{"compound": "rhombohedral GaLaO3", "space_group": "R-3c", "system": "-1.2% biaxial strain in the (0001) plane", "method": "DFT-PBE", "remark": "without LO-TO splitting", "highest optical phonon frequency at Γ [cm^-1]": 687}